Simulation summary

## Mo2O5 (C2/c)
HSE06 results
calculated band gap: 1.19 eV

## CuZn2AlSe4 (I-4)
HSE06 results
calculated band gap: 2.20 eV

## PbHgO2 (R-3m)
r2SCAN results
calculated band gap: 1.42 eV

## Ti2Fe2H (Pmma)
r2SCAN results
calculated band gap: 0.00 eV

## PrAlO3 (Pm-3m), spin polarization neglected
PBE results
remark: 4f levels left out
calculated band gap: 2.87 eV

## Li2ZnB2O5 (C2221)
HSE06 results
calculated band gap: 6.05 eV

## GaP2H3 (Cc)
r2SCAN results
calculated band gap: 2.63 eV

## Cs2NaSbF6 (Fm-3m)
r²SCAN+rVV10 results
calculated band gap: 4.56 eV

## RaCdSiTe4 (P2)
HSE06+D3 results
calculated band gap: 1.39 eV

## BiOI (Cmcm)
HSE06 results
calculated band gap: 2.27 eV
experiment: BiOI (matlockite (PbFCl type), P4/nmm): band gap 1.89 eV (single crystal, indirect)

## K2H4Si3B2O12 (Fdd2)
DD-r²SCANH results
calculated band gap: 10.15 eV

## TlAsO3 (R-3)
r2SCAN results
calculated band gap: 3.26 eV

## Sm3AuO6 (P-1)
r2SCAN results
remark: 4f levels left out
calculated band gap: 2.21 eV

## Lu10Mg3Ti3O24 (P-1)
r²SCANh results
calculated band gap: 4.02 eV

## FeNiAs (P-62m)
r2SCAN results
calculated band gap: 0.00 eV

## LuOF (R-3m)
HSE06 results
calculated band gap: 6.98 eV